Computed values

transition-state theory with Eckart tunneling on ωB97M-V//ωB97X-D3(BJ) run on protolytic elimination of CH4 from Al(CH3)3 + N2H4 to form Al(NH2NH)(CH3)2 in the gas phase (remark: this method missed its lab check on rates) finished: log10 of the rate constant in cm³ molecule⁻¹ s⁻¹ (100 °C, high-pressure limit) = -16.6, log10 of the rate constant in cm³ molecule⁻¹ s⁻¹ (200 °C, high-pressure limit) = -16.0, log10 of the rate constant in cm³ molecule⁻¹ s⁻¹ (300 °C, high-pressure limit) = -15.6, log10 of the rate constant in cm³ molecule⁻¹ s⁻¹ (400 °C, high-pressure limit) = -15.3
transition-state theory with Eckart tunneling on PW6B95-D3(BJ)//ωB97X-D3(BJ) run on gas-phase abstraction Co(tmeda)Cl2 + H → Co(tmeda)Cl + HCl, tmeda: tetramethylethylenediamine (remark: not checked against measurements; in ωB97M-V at 300 °C it's limited by collisions, so only an upper bound; overstated, as the saddle lies below the reactants) finished: log10 of the rate constant in cm³ molecule⁻¹ s⁻¹ (100 °C, high-pressure limit) = -8.7, log10 of the rate constant in cm³ molecule⁻¹ s⁻¹ (200 °C, high-pressure limit) = -8.6, log10 of the rate constant in cm³ molecule⁻¹ s⁻¹ (300 °C, high-pressure limit) = -8.6, log10 of the rate constant in cm³ molecule⁻¹ s⁻¹ (400 °C, high-pressure limit) = -8.6
transition-state theory with Eckart tunneling on ωB97M-V//ωB97X-D3(BJ) run on gas-phase oxidative addition Pt(CH3)2(cod) + H2 → PtH2(CH3)2(cod), cod: 1,5-cyclooctadiene (remark: this method missed its lab check on rates; may be far slower at low pressure) finished: log10 of the rate constant in cm³ molecule⁻¹ s⁻¹ (100 °C, high-pressure limit) = -27.2, log10 of the rate constant in cm³ molecule⁻¹ s⁻¹ (200 °C, high-pressure limit) = -24.1, log10 of the rate constant in cm³ molecule⁻¹ s⁻¹ (300 °C, high-pressure limit) = -22.0, log10 of the rate constant in cm³ molecule⁻¹ s⁻¹ (400 °C, high-pressure limit) = -20.5
transition-state theory with Eckart tunneling on PW6B95-D3(BJ)//ωB97X-D3(BJ) run on gas-phase reaction Al(CH3CH(CH3)O)(CH3)2 + Si(OOH)(OSiH3)3 → Al(OOSi(OSiH3)3)(CH3CH(CH3)O)(CH3) + CH4, second reactant: a molecular model of a hydroperoxide; surface modeled: silica (remark: not checked against measurements; another of the model's groups binds in the highest saddle, which may lie too low; overstated, as the saddle lies below the reactants) finished: log10 of the rate constant in cm³ molecule⁻¹ s⁻¹ (100 °C, high-pressure limit) = -15.1, log10 of the rate constant in cm³ molecule⁻¹ s⁻¹ (200 °C, high-pressure limit) = -16.0, log10 of the rate constant in cm³ molecule⁻¹ s⁻¹ (300 °C, high-pressure limit) = -16.5, log10 of the rate constant in cm³ molecule⁻¹ s⁻¹ (400 °C, high-pressure limit) = -16.8
transition-state theory with Eckart tunneling on ωB97M-V//ωB97X-D3(BJ) run on the gas-phase protolysis TaBr5 + HCOOH → Ta(HCOO)Br4 + HBr (remark: this method missed its lab check on rates; overstated, as the saddle lies below the reactants; another path may be far faster) finished: log10 of the rate constant in cm³ molecule⁻¹ s⁻¹ (100 °C, high-pressure limit) = -13.1, log10 of the rate constant in cm³ molecule⁻¹ s⁻¹ (200 °C, high-pressure limit) = -13.3, log10 of the rate constant in cm³ molecule⁻¹ s⁻¹ (300 °C, high-pressure limit) = -13.4, log10 of the rate constant in cm³ molecule⁻¹ s⁻¹ (400 °C, high-pressure limit) = -13.4
transition-state theory with Eckart tunneling on CCSD(T)//ωB97X-D3(BJ) run on Zn(CH3)2 + SiF2 → Zn(SiF2CH3)(CH3) (insertion, gas phase) (remark: the same calculation in ωB97M-V missed its lab check on rates; may be far slower at low pressure; its basis overbinds saddles with such heavy atoms, so the barrier is probably too low) finished: log10 of the rate constant in cm³ molecule⁻¹ s⁻¹ (100 °C, high-pressure limit) = -14.5, log10 of the rate constant in cm³ molecule⁻¹ s⁻¹ (200 °C, high-pressure limit) = -14.4, log10 of the rate constant in cm³ molecule⁻¹ s⁻¹ (300 °C, high-pressure limit) = -14.3, log10 of the rate constant in cm³ molecule⁻¹ s⁻¹ (400 °C, high-pressure limit) = -14.2
transition-state theory with Eckart tunneling on PBE0-D3(BJ)//ωB97X-D3(BJ) run on gas-phase reaction MoO2Br2 + C6H5OH → MoO2(OC6H5)Br + HBr, second reactant: a molecular model of a phenolic hydroxyl; surface modeled: an oxidised carbon mask, or a resist (remark: not checked against measurements) finished: log10 of the rate constant in cm³ molecule⁻¹ s⁻¹ (100 °C, high-pressure limit) = -21.6, log10 of the rate constant in cm³ molecule⁻¹ s⁻¹ (200 °C, high-pressure limit) = -20.4, log10 of the rate constant in cm³ molecule⁻¹ s⁻¹ (300 °C, high-pressure limit) = -19.5, log10 of the rate constant in cm³ molecule⁻¹ s⁻¹ (400 °C, high-pressure limit) = -18.9
transition-state theory with Eckart tunneling on PBE0-D3(BJ)//ωB97X-D3(BJ) run on the gas-phase addition OsO4 + SiH4 → OsO2(SiH3O)(OH) (remark: not checked against measurements; may be far slower at low pressure) finished: log10 of the rate constant in cm³ molecule⁻¹ s⁻¹ (100 °C, high-pressure limit) = -20.6, log10 of the rate constant in cm³ molecule⁻¹ s⁻¹ (200 °C, high-pressure limit) = -18.9, log10 of the rate constant in cm³ molecule⁻¹ s⁻¹ (300 °C, high-pressure limit) = -17.7, log10 of the rate constant in cm³ molecule⁻¹ s⁻¹ (400 °C, high-pressure limit) = -16.8
transition-state theory with Eckart tunneling on ωB97M-V//ωB97X-D3(BJ) run on gas-phase reaction Si(OCH3)3(CH2CH2CH3) + Si(CH3)(OSiH3)3 → Si(CH3)(OCH3)2(CH2CH2CH3) + Si(OCH3)(OSiH3)3, second reactant: a molecular model of a methyl; surface modeled: a low-k organosilicate (remark: not checked against measurements) finished: log10 of the rate constant in cm³ molecule⁻¹ s⁻¹ (100 °C, high-pressure limit) = -47.8, log10 of the rate constant in cm³ molecule⁻¹ s⁻¹ (200 °C, high-pressure limit) = -41.6, log10 of the rate constant in cm³ molecule⁻¹ s⁻¹ (300 °C, high-pressure limit) = -37.5, log10 of the rate constant in cm³ molecule⁻¹ s⁻¹ (400 °C, high-pressure limit) = -34.6
transition-state theory with Eckart tunneling on PW6B95-D3(BJ)//ωB97X-D3(BJ) run on homogeneous gas reaction in which RhCl(CO)2 oxidatively adds Si2H6 to afford Rh(SiH3)2Cl(CO)2 (remark: the same calculation in ωB97M-V missed its lab check on rates; in ωB97M-V at 300 °C it's limited by collisions, so only an upper bound; overstated, as the saddle lies below the reactants; may be far slower at low pressure) finished: log10 of the rate constant in cm³ molecule⁻¹ s⁻¹ (100 °C, high-pressure limit) = -9.5, log10 of the rate constant in cm³ molecule⁻¹ s⁻¹ (200 °C, high-pressure limit) = -9.4, log10 of the rate constant in cm³ molecule⁻¹ s⁻¹ (300 °C, high-pressure limit) = -9.4, log10 of the rate constant in cm³ molecule⁻¹ s⁻¹ (400 °C, high-pressure limit) = -9.6
transition-state theory with Eckart tunneling on PW6B95-D3(BJ)//ωB97X-D3(BJ) run on the gas-phase ligand exchange WCl5 + Si2H6 → WHCl4 + SiH3SiH2Cl (remark: not checked against measurements; strong spin-orbit coupling is left out) finished: log10 of the rate constant in cm³ molecule⁻¹ s⁻¹ (100 °C, high-pressure limit) = -21.3, log10 of the rate constant in cm³ molecule⁻¹ s⁻¹ (200 °C, high-pressure limit) = -19.9, log10 of the rate constant in cm³ molecule⁻¹ s⁻¹ (300 °C, high-pressure limit) = -18.9, log10 of the rate constant in cm³ molecule⁻¹ s⁻¹ (400 °C, high-pressure limit) = -18.2
transition-state theory with Eckart tunneling on PW6B95-D3(BJ)//ωB97X-D3(BJ) run on homogeneous gas reaction NbBr5 + H → NbBr4 + HBr (abstraction by H) (remark: not checked against measurements) finished: log10 of the rate constant in cm³ molecule⁻¹ s⁻¹ (100 °C, high-pressure limit) = -10.0, log10 of the rate constant in cm³ molecule⁻¹ s⁻¹ (200 °C, high-pressure limit) = -9.9, log10 of the rate constant in cm³ molecule⁻¹ s⁻¹ (300 °C, high-pressure limit) = -9.9, log10 of the rate constant in cm³ molecule⁻¹ s⁻¹ (400 °C, high-pressure limit) = -9.8
transition-state theory with Eckart tunneling on r²SCAN-D4//ωB97X-D3(BJ) run on the gas-phase protolysis Cu(iPr-amd) + CH3OH → Cu(CH3O) + HiPr-amd, HiPr-amd: N,N'-diisopropylacetamidine, iPr-amd: N,N'-diisopropylacetamidinate (remark: the same calculation in ωB97M-V missed its lab check on rates; in ωB97M-V at 300 °C it's limited by the products' separation, so only an upper bound; overstated, as the saddle lies below the reactants; the pair may be trapped as a complex) finished: log10 of the rate constant in cm³ molecule⁻¹ s⁻¹ (100 °C, high-pressure limit) = -16.5, log10 of the rate constant in cm³ molecule⁻¹ s⁻¹ (200 °C, high-pressure limit) = -14.8, log10 of the rate constant in cm³ molecule⁻¹ s⁻¹ (300 °C, high-pressure limit) = -13.6, log10 of the rate constant in cm³ molecule⁻¹ s⁻¹ (400 °C, high-pressure limit) = -12.9
transition-state theory with Eckart tunneling on PBE0-D3(BJ)//ωB97X-D3(BJ) run on gas-phase ligand exchange between SiH2Cl2 and AlH3 to form SiH3Cl and AlH2Cl (remark: not checked against measurements; overstated, as the saddle lies below the reactants) finished: log10 of the rate constant in cm³ molecule⁻¹ s⁻¹ (100 °C, high-pressure limit) = -12.2, log10 of the rate constant in cm³ molecule⁻¹ s⁻¹ (200 °C, high-pressure limit) = -12.4, log10 of the rate constant in cm³ molecule⁻¹ s⁻¹ (300 °C, high-pressure limit) = -12.5, log10 of the rate constant in cm³ molecule⁻¹ s⁻¹ (400 °C, high-pressure limit) = -12.6
transition-state theory with Eckart tunneling on r²SCAN-D4//ωB97X-D3(BJ) run on the gas-phase silylation Rh(C2H4)2(acac) + SiH4 → Rh(C2H4)2(SiH3) + Hacac, Hacac: acetylacetone (enol), acac: acetylacetonate (remark: not checked against measurements) finished: log10 of the rate constant in cm³ molecule⁻¹ s⁻¹ (100 °C, high-pressure limit) = -24.9, log10 of the rate constant in cm³ molecule⁻¹ s⁻¹ (200 °C, high-pressure limit) = -22.2, log10 of the rate constant in cm³ molecule⁻¹ s⁻¹ (300 °C, high-pressure limit) = -20.3, log10 of the rate constant in cm³ molecule⁻¹ s⁻¹ (400 °C, high-pressure limit) = -19.0
transition-state theory with Eckart tunneling on CCSD(T)//ωB97X-D3(BJ) run on the gas-phase silylation Pt(CH2CHCH2)2 + SiH4 → Pt(CH2CHCH2)(SiH3) + CH3CHCH2 (remark: not checked against measurements; part of the path wasn't followed, so the barrier may be higher; the pair may be trapped as a complex; its basis overbinds saddles with such heavy atoms, so the barrier is probably too low) finished: log10 of the rate constant in cm³ molecule⁻¹ s⁻¹ (100 °C, high-pressure limit) = -18.1, log10 of the rate constant in cm³ molecule⁻¹ s⁻¹ (200 °C, high-pressure limit) = -16.8, log10 of the rate constant in cm³ molecule⁻¹ s⁻¹ (300 °C, high-pressure limit) = -15.9, log10 of the rate constant in cm³ molecule⁻¹ s⁻¹ (400 °C, high-pressure limit) = -15.3
transition-state theory with Eckart tunneling on CCSD(T)//ωB97X-D3(BJ) run on the gas-phase addition WO2Cl2 + NH3 → WO(NH2)(OH)Cl2 (remark: not checked against measurements; may be far slower at low pressure; its basis overbinds saddles with such heavy atoms, so the barrier is probably too low) finished: log10 of the rate constant in cm³ molecule⁻¹ s⁻¹ (100 °C, high-pressure limit) = -24.2, log10 of the rate constant in cm³ molecule⁻¹ s⁻¹ (200 °C, high-pressure limit) = -22.1, log10 of the rate constant in cm³ molecule⁻¹ s⁻¹ (300 °C, high-pressure limit) = -20.6, log10 of the rate constant in cm³ molecule⁻¹ s⁻¹ (400 °C, high-pressure limit) = -19.5
transition-state theory with Eckart tunneling on ωB97M-V//ωB97X-D3(BJ) run on gas-phase reaction Hf(CH3O)(MeCp)2(CH3) + cyclo[CH2SiH2CH2SiH2] → Hf(CH2SiH2CH2SiH2CH3)(CH3O)(MeCp)2, second reactant: a molecular model of a carbosilane ring of two Si; surface modeled: a low-k organosilicate (remark: not checked against measurements; another of the model's groups binds in the highest saddle, which may lie too low) finished: log10 of the rate constant in cm³ molecule⁻¹ s⁻¹ (100 °C, high-pressure limit) = -42.1, log10 of the rate constant in cm³ molecule⁻¹ s⁻¹ (200 °C, high-pressure limit) = -36.8, log10 of the rate constant in cm³ molecule⁻¹ s⁻¹ (300 °C, high-pressure limit) = -33.4, log10 of the rate constant in cm³ molecule⁻¹ s⁻¹ (400 °C, high-pressure limit) = -30.9
transition-state theory with Eckart tunneling on PW6B95-D3(BJ)//ωB97X-D3(BJ) run on homogeneous gas-phase silylation step MoOCl3 + Si2H6 → MoO(SiH3)Cl2 + SiH3Cl (remark: not checked against measurements) finished: log10 of the rate constant in cm³ molecule⁻¹ s⁻¹ (100 °C, high-pressure limit) = -26.3, log10 of the rate constant in cm³ molecule⁻¹ s⁻¹ (200 °C, high-pressure limit) = -24.0, log10 of the rate constant in cm³ molecule⁻¹ s⁻¹ (300 °C, high-pressure limit) = -22.5, log10 of the rate constant in cm³ molecule⁻¹ s⁻¹ (400 °C, high-pressure limit) = -21.4
transition-state theory with Eckart tunneling on ωB97M-V//ωB97X-D3(BJ) run on gas-phase ligand exchange between RhF6 and Al(CH3)3 to form Rh(CH3)F5 and Al(CH3)2F (remark: not checked against measurements; in ωB97M-V at 300 °C it's limited by collisions, so only an upper bound; one step's saddle wasn't found in DFT; overstated, as the saddle lies below the reactants; the pair may be trapped as a complex) finished: log10 of the rate constant in cm³ molecule⁻¹ s⁻¹ (100 °C, high-pressure limit) = -9.5, log10 of the rate constant in cm³ molecule⁻¹ s⁻¹ (200 °C, high-pressure limit) = -9.5, log10 of the rate constant in cm³ molecule⁻¹ s⁻¹ (300 °C, high-pressure limit) = -9.4, log10 of the rate constant in cm³ molecule⁻¹ s⁻¹ (400 °C, high-pressure limit) = -9.4
transition-state theory with Eckart tunneling on r²SCAN-D4//ωB97X-D3(BJ) run on the gas-phase addition WOCl4 + N2H4 → W(NH2NH)(OH)Cl4 (remark: not checked against measurements; may be far slower at low pressure) finished: log10 of the rate constant in cm³ molecule⁻¹ s⁻¹ (100 °C, high-pressure limit) = -18.8, log10 of the rate constant in cm³ molecule⁻¹ s⁻¹ (200 °C, high-pressure limit) = -18.1, log10 of the rate constant in cm³ molecule⁻¹ s⁻¹ (300 °C, high-pressure limit) = -17.6, log10 of the rate constant in cm³ molecule⁻¹ s⁻¹ (400 °C, high-pressure limit) = -17.2
transition-state theory with Eckart tunneling on r²SCAN-D4//ωB97X-D3(BJ) run on gas-phase reaction HfCl4 + Si(OOH)(OSiH3)3 → Hf(OOSi(OSiH3)3)Cl3 + HCl, second reactant: a molecular model of a hydroperoxide; surface modeled: silica (remark: not checked against measurements; another of the model's groups binds in the highest saddle, which may lie too low; overstated, as the saddle lies below the reactants) finished: log10 of the rate constant in cm³ molecule⁻¹ s⁻¹ (100 °C, high-pressure limit) = -12.0, log10 of the rate constant in cm³ molecule⁻¹ s⁻¹ (200 °C, high-pressure limit) = -12.9, log10 of the rate constant in cm³ molecule⁻¹ s⁻¹ (300 °C, high-pressure limit) = -13.5, log10 of the rate constant in cm³ molecule⁻¹ s⁻¹ (400 °C, high-pressure limit) = -13.9
transition-state theory with Eckart tunneling on r²SCAN-D4//ωB97X-D3(BJ) run on the gas-phase addition WO2Cl2 + HCHO → W(HCOO)(OH)Cl2 (remark: not checked against measurements; needs a change of spin, so may be far slower; may be far slower at low pressure; a path in another spin may be far faster; strong spin-orbit coupling is left out) finished: log10 of the rate constant in cm³ molecule⁻¹ s⁻¹ (100 °C, singlet path, high-pressure limit) = -39.7, log10 of the rate constant in cm³ molecule⁻¹ s⁻¹ (200 °C, singlet path, high-pressure limit) = -34.9, log10 of the rate constant in cm³ molecule⁻¹ s⁻¹ (300 °C, singlet path, high-pressure limit) = -31.6, log10 of the rate constant in cm³ molecule⁻¹ s⁻¹ (400 °C, singlet path, high-pressure limit) = -29.2
transition-state theory with Eckart tunneling on r²SCAN-D4//ωB97X-D3(BJ) run on the gas-phase protolysis Ru(C2H5)Cp(CO)2 + HI → Ru(C2H5)I(CO)2 + CpH (remark: the same calculation in ωB97M-V missed its lab check on rates) finished: log10 of the rate constant in cm³ molecule⁻¹ s⁻¹ (100 °C, high-pressure limit) = -27.6, log10 of the rate constant in cm³ molecule⁻¹ s⁻¹ (200 °C, high-pressure limit) = -24.7, log10 of the rate constant in cm³ molecule⁻¹ s⁻¹ (300 °C, high-pressure limit) = -22.8, log10 of the rate constant in cm³ molecule⁻¹ s⁻¹ (400 °C, high-pressure limit) = -21.4